DFT results

| compound | case | functional | remark | result |
|---|---|---|---|---|
| Mo(110), with half a layer of O in threefold hollows (2×1) | B atom (in BCl2; bonded to 2 Cl, and to O of the surface) of reacted BCl3 (split into BCl2 (on Mo and O) and Cl (on Mo)), coverage 0.89 per nm² | r²SCAN ΔSCF on r²SCAN+rVV10 geometries | its lab check passed, but had no case like this; other products may be lower | core-level B 1s binding energy (from the Fermi level, calibrated to one measured line) 192.03 eV |
| clean Si-Co-Si trilayer-terminated CoSi2(111) | B atom (in B2H5; bonded to 4 H and B) of reacted B2H6 (split into B2H5 (on Co and Si) and H (on Co)), coverage 0.91 per nm² | PBEsol ΔSCF on r²SCAN+rVV10 geometries | its lab check passed, but had no case like this; other products may be lower | core-level B 1s binding energy (from the Fermi level, calibrated to one measured line) 189.57 eV |
| InGaZnO4 (amorphous, bare surface) | B atom (in a molecule with no bond to the surface; bonded to 4 H and B; one of 2 alike) of intact adsorbed B2H6, coverage 0.86 per nm² | r²SCAN ΔSCF on r²SCAN+rVV10 geometries | its lab check passed, but had no case like this; one small patch, and a learned potential made the glass; at best metastable, as a reacted form is lower | core-level B 1s binding energy (from the vacuum level of the adsorbate-free surface, calibrated to one measured line) 196.41 eV |
| bare NiSi(010), in the setting Pnma, whose b is the shortest axis | B atom (in BF2; bonded to 2 F, and to Si of the surface) of reacted BF3 (split into BF2 (on Si) and F (on Si)), coverage 0.89 per nm² | r²SCAN ΔSCF on r²SCAN+rVV10 geometries | its lab check passed, but had no case like this; the thin slab distorts; the surface is metastable, as it has a lower form; other products may be lower | core-level B 1s binding energy (from the Fermi level, calibrated to one measured line) 191.69 eV |
| amorphous Al2O3 with 7.2 F per nm² | B atom (bonded to 3 F, and to O of the surface) of intact adsorbed BF3, coverage 0.90 per nm² | HSE06 ΔSCF on r²SCAN+rVV10 geometries | its lab check passed, but had no case like this; one small patch, and a learned potential made the glass; the surface is metastable, as it has a lower form; a bond of the surface opens | core-level B 1s binding energy (from the vacuum level of the adsorbate-free surface, calibrated to one measured line) 201.14 eV |
| bare NiAl(110) | B atom (bonded to 3 Cl, and to Ni of the surface) of intact adsorbed BCl3, coverage 1.08 per nm² | PBEsol ΔSCF on r²SCAN+rVV10 geometries | its lab check passed, but had no case like this | core-level B 1s binding energy (from the Fermi level, calibrated to one measured line) 191.48 eV |
| α-cristobalite SiO2(101) with 4.9 Q³ silanols/nm² | B atom (in BCl2; bonded to 2 Cl, and to O of the surface) of the adsorbed product of the step O-H* + BCl3 → O-BCl2* + HCl, coverage 0.61 per nm² | HSE06 ΔSCF on r²SCAN+rVV10 geometries | its lab check passed, but had no case like this; the product may have lower forms | core-level B 1s binding energy (from the vacuum level of the adsorbate-free surface, calibrated to one measured line) 199.24 eV |
| Ir(111) (clean surface) | B atom (bonded to 3 H, and to 3 Ir of the surface) of intact adsorbed BH3, coverage 0.98 per nm² | RPBE ΔSCF on r²SCAN+rVV10 geometries | its lab check passed, but had no case like this; at best metastable, as a reacted form is lower | core-level B 1s binding energy (from the Fermi level, calibrated to one measured line) 189.44 eV |
| bare RuAl(110) | B atom (bonded to 3 H, and to 2 Ru and Al of the surface) of intact adsorbed BH3, coverage 1.00 per nm² | r²SCAN ΔSCF on r²SCAN+rVV10 geometries | its lab check passed, but had no case like this; partly dissociated, with a bond stretched by over 18% | core-level B 1s binding energy (from the Fermi level, calibrated to one measured line) 188.84 eV |
| Ru(0001) surface with a 1/4 ML p(2×2) oxygen adlayer in hcp hollow sites | B atom (bonded to 4 H and B, and to Ru of the surface) of intact adsorbed B2H6, coverage 0.99 per nm² | RPBE ΔSCF on r²SCAN+rVV10 geometries | its lab check passed, but had no case like this; at best metastable, as a reacted form is lower | core-level B 1s binding energy (from the Fermi level, calibrated to one measured line) 190.07 eV |
| hydroxylated monoclinic HfO2(-111), with 2.3 terminal OH and 2.3 bridging OH per nm² | B atom (in B2H6; bonded to 4 H) of reacted B2H6 (rearranged), coverage 0.76 per nm² | r²SCAN ΔSCF on r²SCAN+rVV10 geometries | its lab check passed, but had no case like this; other products may be lower | core-level B 1s binding energy (from the vacuum level of the adsorbate-free surface, calibrated to one measured line) 193.83 eV |
| bare Si(100), with buckled dimers (p(2×2)) | B atom (bonded to 3 Cl, and to Si of the surface) of intact adsorbed BCl3, coverage 0.85 per nm² | HSE06 ΔSCF on r²SCAN+rVV10 geometries | its lab check passed, but had no case like this; at best metastable, as a reacted form is lower | core-level B 1s binding energy (from the vacuum level of the adsorbate-free surface, calibrated to one measured line) 195.42 eV |